## amorphous In-Ga-Zn-O (In:Ga:Zn = 4:1:1), In atom (with a share of the trapped electrons; neighbours O at 2.11, 2.12, 2.17 and 2.17 Å; nearest metal In at 2.94 Å; 1.87 Å from the defect) at an O vacancy (charge 0; the missing O was bonded to 2 In and 1 Ga; nearest metals In at 1.3 Å, In at 1.9 Å, Ga at 2.6 Å, Zn at 3.1 Å and In at 3.9 Å)
LAK ΔSCF on r²SCAN geometries results
remark: not checked against measurements; a learned potential made the glass
core-electron binding energy shift ΔCEBE of In 3d from the In mean in the defect-free film: -0.46 eV